DFT results

crystal  system  functional  remark  formation energy relative to 0.5 perovskite SrZrO₃ + 0.5 perovskite BaZrO₃ [meV per formula unit]
perovskite-type SrZrO₃/BaZrO₃ superlattice with (111) interfaces  1 and 1 cation planes in turn, stress-free  HSE06 on r2SCAN+rVV10 geometries  not checked against measurements  60.7